Simulation summary

Ca₂RuF₈ (C2/m, #12)
functional: r2SCAN shifted to the HSE06 gap
real part of the refractive index for E ∥ b at 589 nm: 1.55
n (λ = 589 nm, E at 40° to c): 1.58
refractive index at 589 nm in a direction 21° from the a axis: 1.63